Calculated properties

Q: What does rev-vdW-DF2 give for TiP-type HfP (P63/mmc)?
A: The shortest Hf-Hf distance is 3.313 Å and the shortest Hf-P distance is 2.554 Å.